Within r2SCAN, Cu₄Hg₂SnGeO₈ (#38) is found to have a density of states within about 0.4 eV of the Fermi energy of 0.404 states/eV per atom.